Computed values

orthorhombic NaCrGa4O8 (Pmna) | PBE+U | max. atomic spin moment m_s: 2.940 Bohr magnetons
GeBr4 (P-43m) | HSE06@PBE | theoretical smallest direct gap: 3.571 eV
rock-salt InP (Fm-3m) | GFN1-xTB (tight binding) | modulus of rigidity (Hill average): 53.08 GPa | E_VRH: 135.5 GPa | elastic stiffness c11: 270.1 GPa | elastic stiffness c12: 16.27 GPa | elastic stiffness c44: 26.89 GPa; vs measured: InP (F-43m): shear modulus = 34 GPa; InP (zincblende, F-43m): Young's modulus = 93.8 GPa (isotropic polycrystal average)
tetragonal ordered Hg0.5Zn0.5S0.5Se0.5 (P4/mmm) | PBEsol | DOS within ~0.2 eV of E_F: 0.290 states/eV per atom | Fermi-surface average of v_F: 6.633 10⁵ m/s
half-Heusler TaFeSb (F-43m) | MACE-MPA-0 (machine-learned potential) (remark: without LO-TO splitting) | highest-frequency Γ mode without LO–TO splitting: 189 cm^-1
tetragonal PF4Br (P4/nmm) | PBE | formation energy from the elements: -1.89 eV per atom
tetragonal ordered NiGe0.4Si0.6 (P4/mmm) | SevenNet-0 (machine-learned potential) (remark: doubtful: it relaxed to a cell whose proportions differ from the given one's by over 8%; without LO-TO splitting) | highest-frequency Γ mode without LO–TO splitting: 331 cm^-1
cubic Ni2HgGe (Fm-3m) | MACE-MPA-0 (machine-learned potential) | formation energy from the elements: 0.11 eV per atom
BiInSe3, sheet, -0.8% biaxial strain in its plane | HSE06@PBE | theoretical bandgap: 1.78 eV
ordered SnS0.5Se0.5, ultrathin sheet, keeping the Ge2SSe lattice | PBE | conduction band minimum below the vacuum level: 3.14 eV
hexagonal ZrMoS4 (P-6m2) | LDA (remark: doubtful: it includes the strain energy of another functional's geometry) | formation energy from the elements: -1.22 eV per atom
AlSb (aluminium antimonide), keeping the GaSb lattice | B3PW91 | theoretical bandgap: 2.28 eV; vs measured: unstrained AlSb (zincblende, F-43m): band gap = 1.58 eV (300 K)
orthorhombic Pt2AgCu5 (Cmmm), +1.5% biaxial strain parallel to (010) | PBEsol (remark: doubtful) | DOS within ~0.2 eV of E_F: 0.371 states/eV per atom
CaCeFe2O6 (R32), at 8 GPa | PBEsol | ΔV/V_0: -4.391 %
CdO, sheet | HSE03 | theoretical bandgap: 0.89 eV
fluorite-type tin(IV) oxide | PW91 | theoretical bandgap: 0.21 eV; vs measured: SnO2 (phase not stated): band gap = 3.6 eV (bulk, approximate)